First-principles data

clean C54-TiSi2(001), surface Ti atom (bonded to H and 7 Si, and to C and Ga of the adsorbate; level with the adsorbate-free surface's top heavy atom) beside reacted GaMe3 (split into C2H6Ga (on Si and Ti) and CH3 (on Si and Ti)), coverage 0.64 per nm² by r²SCAN ΔSCF on r²SCAN+rVV10 geometries (remark: its lab check passed, but had no case like this; the thin slab distorts; the surface is metastable, as it has a lower form; other products may be lower) -> ΔBE(Ti 2p3/2) vs. the substrate peak 0.49 eV, Ti 2p3/2 XPS shift due to initial-state effects, measured from the substrate's own peak 0.88 eV, final-state (screening) contribution to the Ti 2p3/2 binding energy shift from the substrate line -0.39 eV
bare TiN(100), surface Ti atom (bonded to 5 N, and to S of the adsorbate; 0.1 Å below the adsorbate-free surface's top heavy atom) beside intact adsorbed EtSH, coverage 0.86 per nm² by PBEsol ΔSCF on r²SCAN+rVV10 geometries (remark: its lab check passed, but had no case like this) -> ΔBE(Ti 2p3/2) vs. the substrate peak 0.05 eV